Compound  Theory  Theoretical density [g/cm^3]  Average nearest-neighbour interatomic distance [angstrom]  Lattice parameter a [angstrom]  Unit-cell edge length c [angstrom]  Average distance from the P site to its 4 nearest neighbors [angstrom]  measured
α-GaPO4  GGA-PBE  3.353  1.596  5.010  11.26  1.547  density 3.57 g/cm³ (α-quartz homeotype, single crystal, 298 K), a = 4.903, c = 11.051 Å (291 K, powder X-ray diffraction)